When atomic F adsorbed on Rh(111) precovered with 6.0 N per nm² (1.01 nm² cell) is calculated with rev-vdW-DF2 (remark: the layer has a lower arrangement that the search missed), the minimum adsorbate–surface F–Rh distance is 1.94 Å.